Calculated properties

r²SCAN+rVV10 run on tetragonal cadmium selenide in I4/m finished: field gradient Vzz (Cd) = 8.95 ×10²¹ V/m², field gradient's asymmetry (Cd) = 0.34, field gradient Vzz (Se) = 6.93 ×10²¹ V/m², field gradient's asymmetry (Se) = 0.97
r²SCAN+rVV10 shifted to the HSE06 gap run on triclinic Tl₃GeTe₃ in P1̄ finished: calculated onset above band gap = 0.32 eV, onset of direct absorption at 10 per μm = 1.70 eV, direct absorption at 589 nm = 21 per μm, efficiency of an ideal solar cell 0.5 μm thick by direct absorption = 24.2 %
HSE06 hybrid DFT run on orthorhombic Rb₂AgVSe₄ in Fddd finished: calculated least direct gap = 2.10 eV, calculated band gap with spin-orbit coupling = 1.96 eV
r²SCAN+rVV10 run on tetragonal CaMnSb₂ in P4/nmm finished: states at the Fermi level per eV per atom of its element (Ca 3d) = 0.20, states at the Fermi level per eV per atom of its element (Mn 3d) = 0.034, states at the Fermi level per eV per atom of its element (Sb 5s) = 0.014, states at the Fermi level per eV per atom of its element (Sb 5p) = 0.16
r²SCAN+rVV10 shifted to the HSE06 gap run on TlCu(CO3)(OH) in P63/m finished: refractive index at long wavelengths = 1.83, electronic permittivity = 3.35, refractive index at 589 nm = 1.87, birefringence at long wavelengths = 0.058, birefringence at 589 nm = 0.062, Abbe number = 33
r²SCAN+rVV10 run on monoclinic Ca₆PoSe₅ in C2/m finished: distance to the next valence band = 0.00 eV
r²SCAN shifted to the HSE06 gap run on Y3AlO6 in R-3 finished: refractive index at long wavelengths = 1.87, electronic permittivity = 3.48, refractive index at 589 nm = 1.89, birefringence at long wavelengths = 0.006, birefringence at 589 nm = 0.006, Abbe number = 51
r²SCAN+rVV10 shifted to the HSE06 gap run on orthorhombic Na₂CdBr₂Cl₂ in Cmmm finished: onset of direct absorption at 1 per μm = 4.97 eV, calculated onset above band gap = 0.59 eV, onset of direct absorption at 10 per μm = 5.42 eV, direct absorption at 589 nm = 0.00 per μm, efficiency of an ideal solar cell 0.5 μm thick by direct absorption = 0.0 %
r2SCAN meta-GGA run on orthorhombic TbPdGa₂ in Cmcm finished: volume = 18 Å³ per atom
r2SCAN meta-GGA run on monoclinic NiPtSb₄ in P2/m finished: energy of formation = -0.3 eV per atom
r2SCAN meta-GGA run on orthorhombic Mg₃Ir₂In in Cmmm finished: volume = 17 Å³ per atom
r2SCAN meta-GGA run on orthorhombic Hf₅Ge₂Si₂ in Cmce finished: colour CIELAB (L*) = 74, colour CIELAB (a*) = 1, colour CIELAB (b*) = 2, colour CIELAB (C*) = 2